Relaxed structures from a DFT study of an As vacancy near the interface of Al2O3 on As-terminated In0.5Ga0.5As(001)

They can include metastable forms and reference structures, such as a clean host or a free molecule. Learned potentials proposed many of the starting structures, and made any amorphous part.

A periodic cell (Al58As55Ga24H4In24O81, charge +1), relaxed in r2SCAN:
246
Lattice="11.849 0 0 0 11.7451 0 -0.5169 -0.4714 31.2563" pbc="T T T"
As 7.947 2.063 0.219
As 4.165 4.755 0.242
As 0.926 0.744 0.253
As 8.134 7.776 0.269
As 10.752 4.965 0.444
H 5.28 5.782 0.361
As 0.776 6.633 0.538
As 9.633 9.735 0.639
As 3.492 9.393 0.654
In 0.012 2.821 1.558
In 5.828 8.778 1.568
Ga 2.687 11.52 1.617
In 5.771 3.001 1.708
Ga 8.564 0.051 1.757
Ga 9.053 6.022 1.885
In 11.73 8.707 1.931
Ga 2.69 5.796 1.95
As 4.151 1.366 3.031
As 10.134 1.457 3.111
As 7.451 4.479 3.127
As 4.251 7.267 3.223
As 7.299 10.23 3.225
As 1.469 4.179 3.311
As 1.454 10.213 3.348
As 10.185 7.359 3.546
Ga 8.755 2.901 4.596
In 5.717 -0.006 4.656
In 11.648 -0.025 4.696
Ga 2.907 2.801 4.695
In 5.793 5.795 4.72
Ga 2.873 8.719 4.712
In -0.067 5.715 4.794
Ga 8.708 8.834 4.795
As 7.384 1.439 6.101
As 1.483 1.393 6.166
As 4.232 4.285 6.186
As 10.086 4.308 6.187
As 1.517 7.258 6.192
As 7.353 7.311 6.201
As 4.198 10.235 6.178
As 10.1 10.271 6.227
Ga 2.836 -0.061 7.644
Ga 8.736 0.004 7.63
In -0.107 2.879 7.642
Ga 2.866 5.787 7.627
Ga 8.749 5.841 7.63
In -0.114 8.744 7.629
In 5.835 2.86 7.664
In 5.796 8.796 7.685
As 4.224 1.395 9.134
As 10.123 1.424 9.106
As 1.479 4.374 9.119
As 7.401 4.377 9.12
As 4.2 7.268 9.101
As 10.118 7.299 9.118
As 1.475 10.229 9.106
As 7.414 10.278 9.137
Ga 2.843 8.743 10.537
In -0.128 -0.05 10.568
Ga 2.852 2.892 10.55
Ga 8.789 2.92 10.553
In -0.144 5.826 10.594
In 5.789 5.833 10.593
Ga 8.792 8.814 10.599
In 5.841 -0.024 10.651
As 1.451 1.467 12.014
As 7.399 7.321 12.025
As 1.405 7.379 12.03
As 4.244 10.158 12.018
As 7.486 1.484 12.09
As 4.202 4.334 12.071
As 10.155 4.299 12.075
As 10.173 10.274 12.118
Ga 2.819 -0.087 13.324
Ga 8.755 5.815 13.422
Ga 2.762 5.866 13.381
Ga 8.929 0.11 13.601
In -0.157 2.802 13.621
In 5.893 2.938 13.569
In 5.871 8.776 13.584
In -0.083 8.85 13.659
As 4.21 1.272 14.807
As 4.115 7.237 14.871
As 10.058 7.249 14.913
As 7.523 10.375 14.928
As 1.371 4.479 14.977
As 1.551 10.444 15.035
As 7.443 4.487 15.057
As 10.363 1.346 15.353
Ga 3.131 3.113 15.895
Ga 2.979 8.888 16.292
In 5.743 -0.135 16.43
Ga 8.929 8.914 16.367
Ga 8.828 2.974 16.462
In 5.651 5.866 16.474
In 11.565 5.893 16.562
In 0.403 -0.104 17.19
As 6.7 8.049 17.509
As 4.631 3.691 17.627
As 0.898 8.014 17.564
H 8.457 0.414 17.774
As 7.367 1.47 17.767
As 4.79 9.618 17.89
As 10.786 9.494 18.042
As 10.01 4.531 18.243
H 1.255 7.69 19.001
Al 2.981 3.916 19.294
O 9.568 -0.288 19.727
O 1.383 4.598 19.716
Al 1.434 0.879 19.765
O -0.064 1.914 19.845
O 6.845 5.841 19.776
Al -0.192 3.703 19.856
Al 6.898 7.785 19.905
O 2.723 2.26 20.039
Al 8.604 5.662 19.955
Al 7.386 1.716 20.211
O 6.928 9.54 20.23
O 4.453 0.217 20.263
O 8.738 7.425 20.387
Al 10.354 1.022 20.473
O 9.076 2.297 20.505
O 3.778 5.062 20.499
Al 8.3 10.624 20.51
Al 5.591 10.728 20.599
Al 4.335 1.826 20.708
O 5.938 2.689 20.669
Al 5.425 5.679 20.815
O 7.075 0.113 20.913
Al 2.101 5.757 21.003
O 5.405 7.445 21.043
O 1.08 -0.218 21.085
O 2.608 7.433 21.381
O 11.123 3.775 21.591
O 8.698 4.913 21.585
O 0.345 6.329 21.553
Al 9.82 8.186 21.632
O -0.331 8.832 21.793
O 9.116 9.818 21.856
Al 9.262 3.273 22.003
Al 4.107 8.248 21.993
O 4.704 9.961 22.009
O 10.484 0.734 22.251
O 6.167 5.058 22.347
Al 1.053 7.799 22.339
Al 0.628 10.356 22.268
O 4.182 2.616 22.379
Al 6.028 3.257 22.407
O 1.928 4.72 22.493
O 7.685 2.509 22.582
Al 0.12 4.957 22.609
Al 7.852 5.852 22.893
Al 2.657 3.249 22.997
O 9.254 7.103 22.964
O 1.907 9.356 22.971
Al 9.706 10.786 23.198
Al 11.343 1.84 23.342
O 1.191 2.387 23.398
Al 4.741 10.917 23.562
O 5.817 0.717 23.678
O 10.007 2.973 23.668
O 4.059 7.658 23.701
O 11.397 10.688 23.75
O 8.427 -0.032 23.96
Al 7.417 1.416 23.951
O 1.188 7.261 24.046
O 3.484 0.455 24.136
O 5.975 3.109 24.248
O 7.041 7.042 24.167
O 11.395 5.124 24.301
O 8.219 4.803 24.36
O 6.098 9.993 24.369
Al 4.587 1.853 24.492
Al 2.534 8.522 24.534
O 9.034 9.39 24.509
Al 8.773 7.663 24.594
O 3.218 3.259 24.7
Al 5.359 7.141 24.767
O 3.724 9.905 24.836
Al 9.879 4.287 24.891
O -0.163 1.338 25.033
Al 7.692 10.4 24.954
Al 6.599 4.537 25.088
Al 1.402 2.286 25.3
O 5.075 5.444 25.276
Al 0.756 6.073 25.294
Al -0.202 -0.38 25.363
Al 2.972 -0.376 25.682
O 7.846 1.617 25.747
Al 3.576 4.59 25.871
O 2.398 5.826 25.929
O 9.53 6.885 25.926
O 1.295 10.676 25.914
Al 5.292 9.795 25.986
O 2.412 1.224 26.306
O 4.912 1.884 26.282
O 0.896 3.592 26.296
O 5.302 8.036 26.304
O 2.181 8.37 26.298
O 10.233 -0.077 26.44
O 9.796 3.41 26.416
Al 9.5 1.596 26.534
O 7.087 10.197 26.588
O 6.761 4.01 26.737
Al 6.53 2.243 26.77
O 0.241 6.662 26.877
O 4.376 11.041 26.875
Al 10.525 7.472 27.244
O 11.099 9.172 27.254
Al 1.088 9.484 27.331
O 3.476 3.792 27.478
Al 2.07 6.912 27.476
Al 3.451 1.972 27.569
Al 1.036 3.593 28.026
Al 5.157 7.547 28.037
Al 10.575 10.746 27.97
O 3.78 6.45 28.218
O 9.346 1.847 28.309
Al 9.638 3.63 28.257
Al 6.709 4.774 28.34
O 8.385 8.379 28.331
Al 7.659 9.937 28.255
O 6.874 1.938 28.425
O 6.542 6.511 28.434
O 0.409 11.069 28.365
O 1.817 2.068 28.636
Al 4.713 11.145 28.646
O 11.28 4.014 28.716
O 1.614 5.219 28.733
O 1.733 8.383 28.652
O 9.014 11.034 28.724
O 8.416 4.826 28.759
O 10.294 6.673 28.839
O 4.656 9.085 28.773
O 4.424 1.265 28.914
Al 3.563 4.835 29.002
O 6.511 11.089 29.01
Al 8.401 6.792 29.105
Al 7.978 0.729 29.199
O 5.389 4.016 29.215
O 2.923 10.973 29.155
Al 1.502 0.39 29.349
Al -0.19 5.626 29.455
Al 3.014 9.216 29.578
Al 5.65 2.281 29.704
H 9.567 9.441 30.471

A periodic cell (Al58As55Ga24H4In24O81, charge +3), relaxed in r2SCAN:
246
Lattice="11.849 0 0 0 11.7451 0 -0.5169 -0.4714 31.2563" pbc="T T T"
As 7.943 2.066 0.203
As 4.129 4.738 0.192
As 0.603 6.566 0.223
As 8.291 7.806 0.212
As 0.921 0.719 0.305
As 10.632 4.865 0.329
H 5.215 5.791 0.344
As 9.723 9.808 0.611
As 3.75 9.538 0.93
In 6.211 8.897 1.444
In -0.009 2.86 1.553
In 5.721 3.017 1.626
Ga 8.597 0.111 1.746
Ga 2.471 5.817 1.671
In 11.768 8.62 1.806
Ga 9.11 5.989 1.868
Ga 2.58 11.651 1.86
As 3.887 7.658 2.659
As 7.41 4.519 3.022
As 4.163 1.439 3.067
As 10.098 1.555 3.101
As 1.447 4.277 3.249
As 7.378 10.324 3.269
As 1.282 10.24 3.359
As 10.202 7.39 3.496
Ga 2.888 2.915 4.649
Ga 8.713 2.978 4.603
In 5.708 0.039 4.678
In 11.573 0.108 4.719
In 5.945 5.859 4.708
Ga 2.766 8.824 4.666
In 11.766 5.761 4.788
Ga 8.792 8.906 4.782
As 1.483 1.491 6.121
As 7.361 1.509 6.089
As 4.207 4.463 6.076
As 4.159 10.271 6.13
As 10.061 4.368 6.169
As 1.504 7.317 6.157
As 7.373 7.446 6.179
As 10.107 10.348 6.247
Ga 2.82 0.014 7.61
Ga 8.713 0.072 7.644
In -0.125 2.939 7.64
In 5.811 2.986 7.61
Ga 2.851 5.891 7.63
Ga 8.741 5.899 7.631
In -0.099 8.815 7.635
In 5.76 8.877 7.687
As 4.21 1.491 9.067
As 10.113 1.482 9.097
As 1.469 4.446 9.087
As 7.382 4.448 9.1
As 4.196 7.334 9.099
As 10.11 7.37 9.09
As 1.478 10.31 9.089
As 7.389 10.345 9.124
Ga 2.835 2.956 10.533
Ga 8.772 2.977 10.546
Ga 2.835 8.817 10.537
In -0.14 0.006 10.574
In 5.817 0.066 10.627
In -0.16 5.888 10.587
In 5.776 5.89 10.605
Ga 8.777 8.874 10.595
As 1.443 1.527 11.997
As 1.394 7.442 12.01
As 7.395 7.375 12.015
As 4.239 10.231 11.997
As 7.471 1.54 12.074
As 4.188 4.38 12.058
As 10.144 4.354 12.055
As 10.161 10.319 12.107
Ga 2.807 -0.031 13.319
Ga 2.745 5.918 13.367
Ga 8.745 5.861 13.423
Ga 8.912 0.155 13.597
In -0.172 2.852 13.615
In 5.879 2.981 13.571
In 5.861 8.833 13.573
In -0.1 8.89 13.666
As 4.199 1.315 14.804
As 4.111 7.28 14.849
As 10.051 7.279 14.919
As 7.514 10.411 14.924
As 1.359 4.53 14.96
As 1.546 10.483 15.023
As 7.433 4.526 15.053
As 10.353 1.379 15.332
Ga 3.116 3.16 15.886
Ga 2.968 8.917 16.285
In 5.728 -0.106 16.429
Ga 8.913 8.941 16.373
Ga 8.822 3.002 16.454
In 5.629 5.898 16.468
In 11.551 5.913 16.578
In 0.413 -0.1 17.205
As 6.69 8.065 17.519
As 4.607 3.725 17.63
As 0.894 8.038 17.557
H 8.45 0.435 17.75
As 7.362 1.492 17.754
As 4.784 9.64 17.888
As 10.775 9.513 18.043
As 10.015 4.521 18.255
H 1.266 7.731 18.993
Al 2.965 3.91 19.318
O 9.534 11.436 19.723
Al 1.435 0.859 19.791
O 1.365 4.582 19.76
O 6.827 5.822 19.796
O -0.072 1.886 19.87
Al -0.202 3.677 19.889
Al 6.877 7.757 19.92
Al 8.59 5.64 19.961
O 2.716 2.25 20.06
Al 7.374 1.693 20.197
O 4.411 0.184 20.286
O 6.9 9.506 20.258
O 8.727 7.403 20.383
Al 10.335 0.992 20.466
O 9.065 2.271 20.513
O 3.762 5.031 20.542
Al 8.27 10.596 20.511
Al 5.556 10.694 20.598
Al 4.325 1.797 20.719
O 5.924 2.664 20.675
Al 5.409 5.651 20.838
O 7.045 0.091 20.896
O 1.09 -0.25 21.106
Al 2.079 5.726 21.053
O 5.379 7.413 21.071
O 2.572 7.397 21.441
O 11.121 3.731 21.635
O 8.686 4.878 21.59
O 0.318 6.284 21.633
Al 9.809 8.161 21.626
O -0.338 8.797 21.808
O 9.107 9.795 21.853
Al 9.254 3.242 22.013
Al 4.079 8.209 22.025
O 4.673 9.923 22.022
O 10.473 0.689 22.249
Al 0.635 10.313 22.273
O 4.184 2.562 22.406
Al 6.024 3.221 22.414
O 6.158 5.024 22.373
Al 1.014 7.754 22.412
O 1.93 4.697 22.549
O 7.678 2.48 22.593
Al 0.118 4.904 22.678
Al 7.844 5.813 22.899
Al 2.657 3.212 23.001
O 9.232 7.07 22.953
O 1.89 9.31 23.022
Al 9.721 10.791 23.162
Al 11.347 1.804 23.329
O 1.193 2.35 23.392
Al 4.726 10.869 23.566
O 5.819 0.662 23.684
O 9.998 2.921 23.684
O 4.031 7.622 23.745
O 11.395 10.646 23.752
O 8.423 -0.074 23.948
Al 7.419 1.373 23.945
O 3.478 0.392 24.161
O 7.035 6.999 24.202
O 1.107 7.261 24.159
O 5.964 3.062 24.264
O 8.21 4.768 24.376
O 11.388 5.072 24.379
O 6.075 9.935 24.377
Al 4.584 1.796 24.478
O 9.03 9.355 24.524
Al 8.778 7.633 24.576
Al 2.507 8.484 24.582
O 3.209 3.193 24.714
Al 5.351 7.114 24.79
Al 9.859 4.227 24.905
O 3.716 9.854 24.883
Al 7.679 10.358 24.922
O -0.143 1.281 25.013
Al 6.574 4.508 25.078
Al 1.418 2.223 25.296
O 5.045 5.414 25.291
Al 0.668 6.071 25.418
Al -0.186 11.314 25.357
O 7.877 1.574 25.739
Al 2.961 11.307 25.71
Al 3.542 4.544 25.862
O 9.611 6.882 25.882
O 2.343 5.771 25.972
Al 5.283 9.764 26.001
O 1.289 10.597 25.951
O 2.408 1.153 26.332
O 4.93 1.758 26.274
O 0.922 3.49 26.34
O 5.312 8.01 26.347
O 9.795 3.372 26.441
O 2.174 8.297 26.37
O 10.298 -0.085 26.489
Al 9.522 1.568 26.544
O 7.084 10.202 26.575
Al 6.542 2.182 26.734
O 6.736 3.957 26.726
O 4.315 10.915 26.98
O 0.205 6.571 27.139
Al 10.287 7.609 27.316
O 11.129 9.175 27.325
Al 1.112 9.42 27.397
Al 3.498 1.887 27.549
O 3.541 3.704 27.451
Al 2.158 6.846 27.513
Al 10.662 10.776 28.016
Al 1.072 3.479 28.06
Al 5.184 7.495 28.061
O 8.502 8.316 28.146
O 3.841 6.372 28.22
Al 7.726 9.897 28.198
O 9.382 1.804 28.339
Al 9.664 3.595 28.286
Al 6.716 4.715 28.321
O 6.891 1.843 28.388
O 6.582 6.473 28.443
O 0.515 11.008 28.448
O 1.879 1.986 28.694
O 11.317 4.029 28.666
O 8.41 4.771 28.743
O 1.721 5.123 28.683
O 1.788 8.304 28.746
Al 4.743 11.049 28.729
O 9.06 10.986 28.732
O 10.198 6.65 28.821
O 4.445 1.174 28.923
O 4.678 8.959 28.925
Al 3.604 4.738 28.964
Al -0.086 5.762 28.952
O 6.554 10.973 29.039
Al 8.383 6.731 29.052
Al 8.021 0.686 29.191
O 5.419 3.946 29.218
Al 1.595 0.326 29.45
O 3.016 10.858 29.443
Al 5.682 2.206 29.664
Al 3.054 9.076 29.709
H 9.623 9.526 30.437

A periodic cell (Al58As55Ga24H4In24O81, net moment 1 μB), relaxed in r2SCAN:
246
Lattice="11.849 0 0 0 11.7451 0 -0.5169 -0.4714 31.2563" pbc="T T T"
As 0.881 0.705 0.243
As 7.972 2.108 0.165
As 4.162 4.75 0.223
As 8.114 7.803 0.255
H 5.273 5.774 0.405
As 10.633 4.886 0.473
As 0.667 6.548 0.582
As 3.437 9.35 0.64
As 9.614 9.754 0.624
In 11.8 2.772 1.572
In 5.773 8.763 1.571
Ga 2.631 11.472 1.624
Ga 8.537 0.041 1.747
In 5.745 2.94 1.673
Ga 2.642 5.745 1.935
Ga 8.99 5.985 1.902
In 11.68 8.665 1.929
As 4.106 1.32 3.007
As 10.082 1.417 3.123
As 7.382 4.434 3.12
As 4.197 7.219 3.209
As 7.259 10.209 3.207
As 1.427 4.129 3.303
As 1.401 10.161 3.348
As 10.122 7.334 3.546
Ga 8.691 2.858 4.599
In 5.658 -0.056 4.651
Ga 2.852 2.739 4.687
In 5.719 5.732 4.715
Ga 2.817 8.657 4.711
In 11.588 11.657 4.697
In 11.723 5.667 4.779
Ga 8.641 8.79 4.801
As 1.426 1.326 6.15
As 7.327 1.383 6.094
As 4.172 4.213 6.176
As 10.032 4.253 6.171
As 1.46 7.196 6.184
As 7.286 7.25 6.181
As 4.143 10.17 6.163
As 10.044 10.211 6.223
Ga 8.681 -0.06 7.626
In 11.677 2.807 7.633
Ga 2.801 5.708 7.622
Ga 8.683 5.775 7.617
In 11.676 8.681 7.632
Ga 2.769 11.604 7.636
In 5.766 2.786 7.668
In 5.725 8.716 7.682
As 4.151 1.306 9.114
As 10.065 1.353 9.101
As 1.421 4.286 9.101
As 7.332 4.313 9.103
As 4.141 7.174 9.09
As 10.058 7.221 9.093
As 1.422 10.148 9.11
As 7.357 10.198 9.103
Ga 8.706 2.844 10.541
Ga 2.781 8.631 10.548
In -0.172 -0.112 10.573
In 5.775 -0.122 10.618
Ga 2.781 2.792 10.551
In 5.71 5.733 10.612
In 11.651 5.75 10.573
Ga 8.722 8.725 10.575
As 1.409 1.38 12.034
As 7.348 1.433 12.048
As 10.082 4.239 12.034
As 1.377 7.228 12.04
As 7.33 7.236 12.015
As 4.225 10.029 11.987
As 4.127 4.22 12.073
As 10.103 10.182 12.065
Ga 2.856 -0.187 13.302
Ga 8.691 5.738 13.416
Ga 8.781 0.015 13.477
Ga 2.669 5.665 13.466
In -0.19 2.825 13.599
In 5.733 2.8 13.631
In 5.792 8.635 13.626
In -0.155 8.723 13.584
As 4.08 1.192 14.897
As 4.076 7.033 14.924
As 9.993 7.181 14.9
As 1.541 10.271 14.886
As 7.471 10.278 14.898
As 7.369 4.371 15.032
As 10.176 1.306 15.147
As 1.4 4.261 15.117
Ga 2.945 8.766 16.252
Ga 2.35 2.23 16.438
Ga 8.733 2.87 16.435
Ga 8.928 8.884 16.367
In 5.681 11.492 16.392
In 11.575 5.814 16.457
In 5.643 5.672 16.572
In 0.277 0.08 16.683
As 0.856 7.979 17.495
As 6.687 7.95 17.482
As 4.341 3.411 17.599
H 8.392 0.328 17.834
As 7.318 1.396 17.829
As 4.738 9.488 17.854
As 10.868 9.611 17.906
As 10.03 4.531 18.236
H 1.212 7.658 18.936
Al 3.005 3.976 19.404
Al 4.655 1.932 19.634
O 9.614 -0.272 19.704
O 4.667 0.258 19.849
O 1.414 4.633 19.824
O 6.899 5.887 19.841
O 0.096 1.965 19.907
Al -0.166 3.763 19.864
Al 8.67 5.719 19.94
Al 6.925 7.824 19.887
O 2.957 2.35 20.245
O 6.948 9.589 20.178
Al 10.438 1.07 20.312
Al 7.476 1.762 20.357
O 8.777 7.49 20.42
O 9.187 2.35 20.458
Al 8.332 10.646 20.466
O 5.97 2.724 20.645
O 3.816 5.162 20.552
Al 5.645 10.809 20.558
Al 1.57 1.354 20.784
Al 5.475 5.736 20.865
O 7.148 0.13 20.979
Al 2.143 5.814 21.072
O 5.454 7.505 21.103
O 1.142 -0.258 21.159
O 2.619 7.503 21.409
O 8.804 4.915 21.55
O 0.37 6.375 21.583
O 11.197 3.777 21.674
Al 9.773 8.262 21.729
O -0.351 8.851 21.855
O 9.128 9.927 21.888
Al 9.335 3.275 22.013
Al 4.127 8.336 21.985
O 4.684 10.091 21.956
O 10.542 0.843 22.13
Al 0.622 10.351 22.312
O 1.371 2.176 22.401
Al 6.04 3.244 22.397
O 6.251 5.055 22.363
Al 1.061 7.844 22.36
O 7.739 2.458 22.471
O 1.959 4.774 22.58
Al 0.168 5.036 22.654
O 4.345 2.813 22.788
Al 7.929 5.78 22.85
Al 2.686 3.237 22.932
O 9.123 7.145 23.007
O 1.918 9.398 22.998
Al 9.779 11.139 22.987
Al -0.294 1.999 23.067
Al 4.782 10.982 23.557
O 5.899 0.733 23.721
O 10.124 2.92 23.699
O 4.054 7.719 23.696
O 11.357 10.789 23.708
O 8.486 0.006 23.974
Al 7.474 1.505 23.994
O 1.166 7.34 24.075
O 3.537 0.532 24.19
O 6.255 3.115 24.322
O 8.363 4.755 24.276
O 6.119 9.972 24.293
Al 4.68 1.918 24.408
O -0.388 5.134 24.352
O 6.97 6.732 24.421
Al 2.545 8.603 24.542
O 0.379 1.434 24.63
Al 8.714 7.554 24.721
O 8.965 9.242 24.671
O 2.799 3.269 24.754
Al 5.242 7.085 24.816
O 3.763 9.963 24.828
Al 9.955 4.274 24.916
Al 7.725 10.372 24.869
Al 6.66 4.754 25.005
Al -0.035 -0.184 25.215
O 4.919 5.364 25.204
Al 0.683 6.235 25.354
Al 1.519 2.325 25.63
Al 3.054 -0.324 25.716
O 7.905 1.665 25.786
O 1.353 10.724 25.842
Al 3.448 4.583 25.865
Al 5.338 9.815 25.94
O 2.282 5.827 25.999
O 9.585 6.789 25.987
O 4.885 2.088 26.229
O 5.263 8.057 26.3
O 2.215 8.411 26.294
O 10.523 0.275 26.367
O 2.476 1.179 26.526
O 9.809 3.502 26.485
O 7.087 10.222 26.52
Al 9.491 1.732 26.621
O 0.725 3.466 26.571
Al 6.545 2.443 26.655
O 6.812 4.215 26.677
O 4.464 11.075 26.868
O 0.21 6.818 26.953
O 11.111 9.312 27.2
Al 10.432 7.627 27.31
Al 1.106 9.547 27.289
O 3.423 3.846 27.509
Al 2.056 6.973 27.513
Al 3.524 2.04 27.671
Al 10.697 10.932 27.854
Al 5.149 7.624 28.05
Al 7.767 9.983 28.134
Al 1.037 3.624 28.248
O 3.786 6.517 28.226
O 8.55 8.415 28.2
O 6.905 2.037 28.311
Al 9.665 3.737 28.347
Al 6.737 4.909 28.299
O 0.521 11.149 28.329
O 9.382 1.95 28.392
O 6.568 6.646 28.436
O 9.081 11.15 28.506
O 1.755 8.48 28.642
Al 4.798 11.175 28.642
O 1.905 2.143 28.817
O 8.428 4.943 28.773
O 1.621 5.321 28.785
O 4.686 9.157 28.794
O 4.535 1.307 28.928
O 11.284 4.116 28.877
O 10.322 6.78 28.912
Al 3.595 4.906 29.013
O 6.616 11.112 28.955
Al 7.986 0.792 29.118
Al 8.439 6.872 29.13
O 5.426 4.109 29.161
O 3.014 11.053 29.206
Al 1.572 0.429 29.405
Al -0.141 5.771 29.464
Al 3.036 9.293 29.592
Al 5.751 2.378 29.658
H 9.537 9.496 30.452

A periodic cell (Al58As55Ga24H4In24O81, charge -1), relaxed in r2SCAN:
246
Lattice="11.849 0 0 0 11.7451 0 -0.5169 -0.4714 31.2563" pbc="T T T"
As 0.884 0.703 0.238
As 7.98 2.111 0.159
As 4.155 4.75 0.212
As 8.11 7.788 0.246
H 5.269 5.768 0.398
As 10.623 4.868 0.46
As 0.659 6.539 0.578
As 3.437 9.344 0.634
As 9.612 9.748 0.619
In 11.793 2.765 1.574
In 5.772 8.753 1.568
Ga 2.632 11.466 1.623
Ga 8.546 0.039 1.734
In 5.744 2.93 1.652
Ga 2.637 5.745 1.926
Ga 8.98 5.968 1.889
In 11.675 8.659 1.921
As 4.106 1.315 3.001
As 10.081 1.409 3.126
As 7.375 4.42 3.113
As 4.195 7.212 3.206
As 7.263 10.204 3.197
As 1.427 4.126 3.296
As 1.397 10.152 3.344
As 10.115 7.32 3.533
In 5.658 -0.066 4.646
Ga 8.688 2.851 4.6
Ga 2.849 2.733 4.685
In 5.716 5.722 4.713
Ga 2.815 8.651 4.712
In 11.587 11.65 4.7
In 11.717 5.659 4.777
Ga 8.637 8.778 4.795
As 1.424 1.321 6.147
As 7.322 1.375 6.093
As 4.17 4.205 6.176
As 10.029 4.244 6.171
As 1.455 7.188 6.183
As 7.282 7.242 6.178
As 4.141 10.164 6.161
As 10.039 10.198 6.219
Ga 8.677 -0.07 7.628
In 11.675 2.799 7.636
Ga 2.798 5.7 7.627
Ga 8.68 5.768 7.619
In 11.672 8.672 7.638
Ga 2.766 11.6 7.638
In 5.763 2.776 7.675
In 5.723 8.709 7.683
As 4.146 1.298 9.119
As 10.063 1.343 9.1
As 1.419 4.278 9.106
As 7.33 4.307 9.105
As 4.138 7.17 9.093
As 10.054 7.211 9.097
As 1.418 10.145 9.109
As 7.35 10.192 9.106
Ga 8.702 2.833 10.546
In 5.767 -0.131 10.632
In 11.672 -0.122 10.582
Ga 2.778 2.785 10.563
In 5.706 5.725 10.618
In 11.648 5.743 10.584
Ga 2.774 8.627 10.556
Ga 8.72 8.719 10.58
As 1.406 1.367 12.042
As 10.087 4.219 12.039
As 1.37 7.229 12.045
As 7.326 7.231 12.019
As 4.214 10.021 12.002
As 7.338 1.429 12.051
As 4.12 4.219 12.084
As 10.097 10.173 12.073
Ga 2.841 11.542 13.334
Ga 8.693 5.726 13.412
Ga 8.777 0.016 13.481
Ga 2.659 5.669 13.477
In -0.189 2.803 13.624
In 5.725 2.794 13.64
In 5.785 8.624 13.641
In -0.156 8.726 13.602
As 4.061 1.201 14.913
As 4.073 7.023 14.949
As 9.983 7.175 14.901
As 1.508 10.283 14.934
As 7.477 10.264 14.905
As 7.357 4.383 15.031
As 1.411 4.249 15.129
As 10.186 1.266 15.168
Ga 2.924 8.758 16.266
Ga 8.733 2.858 16.391
In 11.573 5.8 16.442
Ga 8.913 8.857 16.403
In 5.661 11.472 16.371
Ga 2.341 2.228 16.511
In 5.647 5.67 16.622
In 0.268 0.066 16.826
As 0.849 7.944 17.52
As 6.671 7.959 17.495
As 4.359 3.419 17.605
H 8.39 0.314 17.796
As 7.316 1.383 17.786
As 4.719 9.498 17.875
As 10.84 9.552 17.936
As 10.03 4.53 18.238
H 1.216 7.579 18.949
Al 3.009 3.985 19.394
Al 4.655 1.946 19.638
O 9.61 -0.259 19.701
O 1.419 4.643 19.823
O 4.656 0.274 19.869
O 0.101 1.98 19.911
Al -0.161 3.775 19.86
Al 8.683 5.718 19.94
O 6.911 5.884 19.851
Al 6.931 7.82 19.892
O 6.95 9.584 20.191
Al 10.439 1.085 20.294
Al 7.478 1.747 20.275
O 2.961 2.368 20.255
O 8.777 7.489 20.431
O 9.174 2.354 20.453
Al 8.334 10.644 20.458
Al 5.639 10.806 20.539
O 5.997 2.721 20.638
O 3.82 5.165 20.555
Al 1.576 1.36 20.776
Al 5.482 5.731 20.865
O 7.148 0.136 20.953
Al 2.148 5.819 21.07
O 5.459 7.499 21.111
O 1.14 -0.25 21.157
O 2.621 7.509 21.411
O 8.821 4.913 21.553
O 0.373 6.377 21.585
O 11.208 3.768 21.684
Al 9.773 8.271 21.73
O -0.35 8.854 21.857
O 9.132 9.939 21.89
Al 9.33 3.264 22.016
Al 4.133 8.337 21.981
O 4.685 10.093 21.951
O 10.541 0.872 22.119
Al 0.621 10.357 22.306
O 1.386 2.178 22.397
Al 6.063 3.234 22.392
O 6.261 5.05 22.366
Al 1.063 7.85 22.357
O 7.754 2.469 22.51
O 1.965 4.779 22.58
Al 0.174 5.039 22.654
O 4.362 2.813 22.776
Al 7.938 5.779 22.842
Al 2.702 3.24 22.913
O 9.123 7.15 23.01
O 1.916 9.408 22.997
Al 9.783 11.172 22.965
Al -0.285 2.028 23.052
Al 4.788 10.989 23.549
O 5.906 0.736 23.728
O 10.133 2.93 23.708
O 4.054 7.727 23.696
O 11.353 10.806 23.696
O 8.493 0.003 23.977
Al 7.481 1.503 24.005
O 1.17 7.349 24.072
O 3.542 0.541 24.184
O 6.247 3.12 24.337
O 8.365 4.766 24.28
O 6.123 9.973 24.286
Al 4.685 1.929 24.407
O -0.384 5.144 24.351
O 6.968 6.735 24.427
Al 2.547 8.613 24.536
O 0.385 1.447 24.617
O 2.815 3.273 24.743
Al 8.711 7.542 24.726
O 8.963 9.228 24.698
Al 5.242 7.095 24.815
O 3.767 9.973 24.821
Al 9.957 4.286 24.918
Al 7.73 10.367 24.865
Al 6.658 4.764 24.999
Al -0.033 -0.169 25.202
O 4.917 5.374 25.202
Al 0.686 6.243 25.35
Al 1.527 2.335 25.616
Al 3.055 -0.315 25.708
O 7.91 1.67 25.791
O 1.352 10.734 25.831
Al 3.449 4.59 25.859
Al 5.34 9.826 25.934
O 2.285 5.836 25.994
O 9.59 6.776 25.988
O 4.885 2.089 26.234
O 5.261 8.069 26.298
O 2.218 8.422 26.289
O 10.53 0.287 26.362
O 2.477 1.188 26.519
O 9.813 3.511 26.487
O 7.084 10.235 26.515
Al 9.497 1.743 26.62
Al 6.546 2.454 26.65
O 0.735 3.477 26.558
O 6.812 4.226 26.673
O 0.214 6.83 26.947
O 4.461 11.082 26.864
O 11.113 9.318 27.196
Al 10.433 7.632 27.304
Al 1.107 9.557 27.282
O 3.421 3.853 27.503
Al 2.059 6.983 27.509
Al 3.528 2.046 27.664
Al 10.699 10.94 27.846
Al 5.15 7.634 28.046
Al 7.769 9.991 28.126
Al 1.043 3.634 28.237
O 3.788 6.527 28.219
O 8.552 8.422 28.192
O 6.906 2.049 28.308
Al 6.738 4.919 28.293
O 0.525 11.157 28.32
O 9.386 1.957 28.39
Al 9.667 3.744 28.35
O 6.569 6.656 28.424
O 9.082 11.159 28.496
O 1.757 8.491 28.635
Al 4.8 11.184 28.638
O 1.904 2.15 28.809
O 8.429 4.954 28.765
O 1.623 5.334 28.775
O 4.688 9.166 28.792
O 4.538 1.316 28.925
O 11.29 4.124 28.867
O 10.325 6.788 28.907
O 6.618 11.12 28.949
Al 3.599 4.915 29.008
Al 7.987 0.802 29.114
Al 8.44 6.88 29.125
O 5.424 4.121 29.152
O 3.016 11.061 29.204
Al 1.573 0.436 29.401
Al -0.137 5.779 29.459
Al 3.036 9.301 29.59
Al 5.752 2.391 29.659
H 9.543 9.49 30.449
